First-principles data

According to r2SCAN on HSE06 geometries, a zinc–iron defect pair (Zn_Si–Fe_i) in diamond cubic Si (charge -1, spin 3/2, about C3v symmetry, nucleus: Si with 4 Si at 2.35 to 2.39 Å and 1 Fe at 2.80 Å, 2.8 Å from the atom with the most spin, mean of 3 alike) has a local spin population from Voronoi analysis of -0.025 electrons.
At the r2SCAN on HSE06 geometries level, interstitial ruthenium (Ru_i) in monoclinic HfO2 (charge +2, spin 1, about Ci symmetry, nucleus: Hf with 7 O at 2.03 to 2.23 Å, 3.8 Å from the atom with the most spin, mean of 2 alike) (remark: the ground state is unsure) shows a local spin population from Voronoi analysis of 0.004 electrons.
At the r2SCAN on HSE06 geometries level, a vacancy of N in beta-Si3N4 [P63/m] (charge +2, spin 1/2, on the N site with 3 Si at a mean 1.73 Å, about Cs symmetry, nucleus: Si with 4 N at 1.72 to 1.76 Å, 2.96 Å from the atom with the most spin, mean of 4 alike) (remark: this charge is never the stable one) shows a local spin population from Voronoi analysis of 0.002 electrons.
At the r2SCAN on HSE06 geometries level, a phosphorus–hydrogen defect pair (P_C–H_i) in 4H-SiC (4H polytype, charge +1, spin 1/2, on the hexagonal site of C, about Cs symmetry, nucleus: P with 1 H at 1.72 Å and 4 Si at 2.15 to 2.18 Å, part of the defect, 1.72 Å from the atom with the most spin) (remark: this charge is never the stable one) shows a local spin population from Voronoi analysis of 0.102 electrons.